{"formula": "gaseous B(SiH3)Cl2⁻", "case": "doublet, anion of: dichloro(silyl)borane", "xc": "ωB97X-D3(BJ)", "B-Si distance [Å]": 1.955, "B-Cl distance (center to ligand) [Å]": 1.839, "Cl-B-Cl angle [degrees]": 114, "Cl-B-Si angle [degrees]": 120}
{"formula": "TiO₂ in the rutile structure", "case": "(101) film strained 25% of the way to the lattice of MoO2, space group P21/c, the ideal rutile cell's axes", "xc": "DFT (LDA)", "remark": "not checked against measurements", "lattice constant a [Å]": 4.555, "lattice constant b [Å]": 4.617, "lattice constant c [Å]": 2.911, "volume per formula unit [Å³]": 30.61, "largest deviation of a cell angle from 90° [degrees]": 0.8}